Formula  Case  Method  Remark  Result
SiO2 (amorphous, dried, strained exposed Si, 1.4 free OH/nm²)  reaction PH3 → PH2* + H* (with the H going to the surface's O, opening one of the surface's Si-O bonds), 1.45 nm² cell, gas at 10 Pa  transition-state theory on r2SCAN+rVV10  this method missed its lab check on sticking probabilities; one patch of a glass that a learned potential made; the product can fall back, so it assumes a further step that takes 1 s; the slab has a lower form  log10 of the site-normalized net reaction rate in s⁻¹ at 150 °C, with competing channels neglected -3.6; log10 of the site-normalized net reaction rate in s⁻¹ at 250 °C, with competing channels neglected -2.7; log10 of the site-normalized net reaction rate in s⁻¹ at 350 °C, with competing channels neglected -2.8; log10 of the site-normalized net reaction rate in s⁻¹ at 450 °C, with competing channels neglected -3.9
amorphous Al2O3 surface with an OH density of 7.2 nm⁻²  reaction MoCl5 → MoCl4* + Cl* at a full inhibitor layer of benzotriazole (bound by benzotriazole + OH* → C6H4N3* + H2O; 3.6 per nm²), less one molecule per cell,, 1.11 nm² cell, gas at 10 Pa  transition-state theory on r2SCAN+rVV10  not checked against measurements; a product has no bond to the surface, and might desorb; an unconfirmed saddle; one patch of a glass that a learned potential made; other bonds change too; the product can fall back, so it assumes a further step that takes 1 s; the slab has a lower form; with estimated vibrations  log10 of the site-normalized net reaction rate in s⁻¹ at 250 °C, with competing channels neglected 2.3; log10 of the site-normalized net reaction rate in s⁻¹ at 400 °C, with competing channels neglected -0.1; log10 of the site-normalized net reaction rate in s⁻¹ at 550 °C, with competing channels neglected -2.6